{"compound": "FeIrPt2", "space_group": "Cmmm", "method": "r²SCAN", "Fe atomic magnetic moment μ(Fe) [μB]": 3.41, "Ir atomic magnetic moment μ(Ir) [μB]": 0.40, "Pt atomic magnetic moment μ(Pt) [μB]": 0.32}
{"compound": "RbKThCl6", "space_group": "P-31c, trigonal", "method": "r2SCAN+rVV10", "Rb 4p orbital occupancy per atom": 6.0, "VBM-referenced center of mass of the occupied Rb 4p partial DOS [eV]": -8.07, "K 3p orbital occupancy per atom": 6.0, "VBM-referenced center of mass of the occupied K 3p partial DOS [eV]": -10.80, "Th 6d orbital occupancy per atom": 2.0, "Th 5f orbital occupancy per atom": 0.6}
{"compound": "Ta3Mn2Fe", "space_group": "P4/mmm, tetragonal", "method": "r2SCAN + spin-orbit coupling", "MAE per unit volume [MJ/m³]": 3.72, "MCA energy [meV per magnetic atom]": 2.0, "spin magnetization [T]": 0.11}
{"compound": "RbZnSbTe3", "space_group": "Cmcm, orthorhombic", "system": "121Sb Mössbauer spectrum", "method": "r2SCAN+rVV10", "chemical isomer shift of antimony with respect to InSb [mm/s]": -6.60, "signed quadrupole coupling constant (QCC) of Sb [mm/s]": -1.39, "Vzz at the Sb nucleus [×10²¹ V/m²]": 3.18, "asymmetry parameter of the electric field gradient at Sb": 0.07}
{"compound": "AlCr2S4", "space_group": "Fd-3m, cubic", "method": "r²SCAN", "K0 [GPa]": 89}
{"compound": "TaGeSb", "space_group": "P4/nmm, tetragonal", "method": "r²SCAN", "density of states at the Fermi level with spin-orbit coupling [per eV per atom]": 0.27}
{"compound": "La6As5Se", "space_group": "C2/m, monoclinic", "method": "r2SCAN+rVV10", "avg. Im ε_inter for λ from 800 to 2500 nm": 0.60}
{"compound": "TaAl2", "space_group": "Pnma, orthorhombic", "method": "r²SCAN", "enthalpy of formation [eV per atom]": -0.32}
{"compound": "Rb2CmO3", "space_group": "C2/m, monoclinic", "method": "r²SCAN", "O 2p orbital occupancy per atom": 4.9, "EF-referenced center of mass of the occupied O 2p partial DOS [eV]": -2.24}
{"compound": "Y2FeSi", "space_group": "Amm2, orthorhombic", "method": "r²SCAN", "colour parameter L*": 76, "redness (a*)": -5, "b* (CIELAB color)": 2, "CIELAB chroma": 5}
{"compound": "CsBa2YI8", "space_group": "P2/m, monoclinic", "method": "r2SCAN+rVV10", "abs(CQ) for Ba [MHz]": 31.5, "frequency of the uppermost Ba NQR line [MHz]": 16.0, "Vzz at the Y nucleus [×10²¹ V/m²]": 3.14, "asymmetry parameter of the electric field gradient at Y": 0.37}
{"compound": "Ba2AuZn3Sn4", "space_group": "P-4m2, tetragonal", "method": "r²SCAN", "density of electronic states at εF [per eV per atom]": 0.28}